Formula; Symmetry; Method; Remark; Result
Nd2Sn2O7; Fd-3m; an optimally tuned hybrid (PBE-based); 4f levels left out; "offset of the lowest direct gap above the band gap, calculated with the optimally tuned hybrid 0.00 eV; tuned short-range Hartree–Fock exchange fraction 24.9 %; quadratic spread of the Wannier function used to tune the functional 1.14 Å²"
Na2Ti6O13; C2/m; an optimally tuned hybrid (PBE-based); -; "offset of the lowest direct gap above the band gap, calculated with the optimally tuned hybrid 0.00 eV; tuned short-range Hartree–Fock exchange fraction 23.0 %; quadratic spread of the Wannier function used to tune the functional 1.11 Å²"
triclinic Cs4 In2 S5; #2; an optimally tuned hybrid (PBE-based, with a spin-orbit correction); -; offset of the lowest direct gap above the band gap, calculated with the optimally tuned hybrid 0.00 eV
Tl2Te3; C2/c; an optimally tuned hybrid (PBE-based, with a spin-orbit correction); -; offset of the lowest direct gap above the band gap, calculated with the optimally tuned hybrid 0.09 eV
orthorhombic ordered Sc0.5Al0.5N; #33; an optimally tuned hybrid (PBE-based); -; "offset of the lowest direct gap above the band gap, calculated with the optimally tuned hybrid 0.02 eV; tuned short-range Hartree–Fock exchange fraction 22.0 %; quadratic spread of the Wannier function used to tune the functional 1.63 Å²"
monoclinic Ba1 F1 S1; #12; an optimally tuned hybrid (PBE-based, with a spin-orbit correction); -; offset of the lowest direct gap above the band gap, calculated with the optimally tuned hybrid 0.05 eV
B-type scandium oxide; #12; an optimally tuned hybrid (PBE-based); -; "offset of the lowest direct gap above the band gap, calculated with the optimally tuned hybrid 0.29 eV; tuned short-range Hartree–Fock exchange fraction 25.2 %; quadratic spread of the Wannier function used to tune the functional 1.12 Å²"
Sc2GeO5; C2/c; an optimally tuned hybrid (PBE-based, with a spin-orbit correction); -; offset of the lowest direct gap above the band gap, calculated with the optimally tuned hybrid 0.00 eV